Calculated properties

r2SCAN+rVV10 predicts that NH4PO2F2 (Pnma) has an effective mass of holes in the b direction of 7.7 m₀ and a m_h* along c of 9.9 m₀.
r2SCAN predicts that HfTiRh2Sb2 (Pm) has a hole effective mass at 11° from the a axis of 0.71 m₀ and a hole effective mass perpendicular to that direction of 0.72 m₀.